Simulation summary

| crystal | space group | case | functional | result | expt. |
|---|---|---|---|---|---|
| YAu3 | Pmmn | - | r²SCAN | formation enthalpy -0.76 eV/atom | - |
| orthorhombic Cd$_2$Sr | Imma | neutral vacancy on the Sr sublattice, strontium-rich environment | r²SCAN | ΔE$_f$ 2.25 eV | - |
| orthorhombic ZnNdCsTe$_3$ | Cmcm | - | HSE06 | mass per unit volume 5.16 g/cm3; energy relative to competing phases -9 meV atom⁻¹ | density = 5.45 g/cm³ (orthorhombic, 153 K, calculated from X-ray cell) |
| SrRhSn4 | Cmcm | (010) surface | r²SCAN | adsorption energy of intact H$_2$ (r²SCAN) -0.11 eV | - |
| CuAl2-type FeGe$_2$ | - | - | PBEsol | formation enthalpy -0.15 eV/atom | - |
| monoclinic Sn$_4$Zr$_3$Er$_2$ | P2$_1$/c | (100) facet | r²SCAN | electron work function 4.56 eV | - |
| monoclinic SnCaGeO$_5$ | C2/c | - | r²SCAN | formation enthalpy -2.29 eV/atom | - |
| tetragonal SnMgAg$_2$Te$_4$ | I$\bar{4}$ | face: (1 0 2) | a search for surface states (r²SCAN+rVV10) | theoretical band gap at the surface 0.55 eV | - |
| trigonal SnPt$_2$Se$_3$ | P$\bar{3}$m1 | - | r²SCAN+rVV10 | bulk elastic modulus 72 GPa | - |
| tetragonal Ga$_2$Ag$_9$Sr | I4$_1$/amd | - | r²SCAN | mass per unit volume 8.62 g/cm3; energy relative to competing phases 44 meV atom⁻¹; E$_{coh}$ 2.88 eV/atom; density of states at the Fermi level 0.33 per eV per atom | - |
| tetragonal GeSiS$_4$ | I$\bar{4}$ | P atom occupying a S lattice site | the study of a defect (r²SCAN, against HSE06's band edges) | defect formation energy at mid-gap under the most favorable growth conditions 1.41 eV | - |
| monoclinic Ti$_6$C$_2$N | C2/m | - | r²SCAN | maximum local moment m$_{max}$ 0.04 Bohr magnetons; spontaneous magnetization 0.04 T; magnitude of the spin polarization at the Fermi level 5 % | - |
| ScIr2Ga7 | I4/mmm | - | r²SCAN | bulk elastic modulus 111 GPa | - |
| orthorhombic Sc$_2$TeSe$_2$ | Immm | (011) facet | r²SCAN+rVV10 | E$_{vac}$ − E$_{VBM}$ 5.75 eV | - |
| stannite GaZn$_2$CuS$_4$ | - | - | the study of doping limits (r²SCAN+rVV10, against HSE06's band edges) | n-type dopability limit below the conduction-band minimum (CBM) 0.91 eV; p-type doping limit above the VBM 0.35 eV | - |
| trigonal Ga$_4$K$_2$O$_7$ | P$\bar{3}$1m | - | r²SCAN+rVV10 | average volume per atom 11.8 A^3/atom | - |
| zircon-type ScAsO4 | I41/amd | - | r²SCAN+rVV10 | bulk elastic modulus 168 GPa | - |
| orthorhombic NiLa$_3$ | Pnma | (011) facet, without spin polarization | r²SCAN+rVV10 | electron work function 2.80 eV | - |
| ZrPd4Au4 | I4/mmm | - | r²SCAN | total magnetic moment per atom 0.00 Bohr magnetons per atom | - |
| orthorhombic TlNbHf$_2$ | Cmcm | - | r²SCAN | average volume per atom 20.8 A^3/atom | - |
| trigonal Rh$_2$La$_4$Br$_3$ | P$\bar{3}$m1 | - | optB86b-vdW | formation enthalpy -1.30 eV/atom | - |
| cubic ZnIrTi$_6$ | Pm$\bar{3}$ | (100) facet | r²SCAN | specific surface energy 2.06 J/m2 | - |
| monoclinic BiNaO$_2$ | C2/c | - | r²SCAN | total magnetic moment per atom 0.00 Bohr magnetons per atom | - |
| orthorhombic Zr$_2$HfN$_4$ | Cmcm | H at an interstitial site | r²SCAN | relaxation volume of one H interstitial 0.7 Å3; change in total magnetization of the cell upon insertion of one H atom 0.00 Bohr magnetons | - |
| orthorhombic Cu$_2$PdHf | Pmmn | (001) facet | r²SCAN | electron work function 4.47 eV | - |
| monoclinic ZnCuF$_5$ | P2$_1$/c | - | r²SCAN | formation enthalpy -2.02 eV/atom | - |
| Ag2BiSbSe4 | I-4m2 | - | HSE06 | theoretical bandgap energy 0.00 eV | - |
| monoclinic ZnCu$_2$GeSeS$_3$ | Cm | (010) facet | r²SCAN+rVV10 | specific surface energy 0.71 J/m2 | - |
| Al10Sn2O19 | Cmc21 | - | HSE06 | theoretical bandgap energy 3.45 eV | - |
| GdTaGe | P4/nmm | - | r²SCAN | average formation energy E$_f$ for a vacancy set 2.94 eV | - |
| Ca11Al14O32 | C2 | Y on Ca's site | the study of a defect in HSE06 (with r²SCAN's lattice and size correction) | depth of the defect donor level from the conduction band edge (HSE06 hybrid functional) 0.25 eV; HSE06 depth of the defect's deepest level from the nearer band edge 0.25 eV | - |
| 3R-NbS$_2$ | - | without spin polarization | r²SCAN+D4 | formation enthalpy -1.22 eV/atom | NbS2 (phase not stated): formation enthalpy = -356 kJ/mol, or -1.23 eV/atom (298.15 K) |